First-principles data

clean Ge(100)-p(2×2) with buckled dimers, reaction Hf(NMe2)4 → Hf(NMe2)3* + NMe2* (dissociative adsorption), 1.28 nm² supercell by r2SCAN+rVV10 -> transition-state interatomic distance of the Hf–Ge bond made in the reaction 2.71 Å, transition-state interatomic distance of the N–Ge bond made in the reaction 1.92 Å, TS bond length of the Hf–N bond that is cleaved 3.16 Å, lower bound on the imaginary vibrational wavenumber of the transition state 28 cm⁻¹